First-principles data

CoSi₂(111) without adsorbates, its outer trilayer consisting of one Co plane between two Si planes, surface Si atom (bonded to 3 Co and 2 Si, and to I of the adsorbate; level with the adsorbate-free surface's top heavy atom) beside reacted HI (split into I (on Co and Si) and H (on Co)), coverage 0.91 per nm²
functional: r²SCAN+rVV10
remark: other products may be lower
minimum bond distance r_min(Si–Co): 2.20 Å
length of the longest silicon–cobalt bond: 2.29 Å
minimum Si–Si bond length: 2.60 Å
largest bonded Si–Si distance: 2.61 Å
Si–I bond length to the adsorbate: 2.72 Å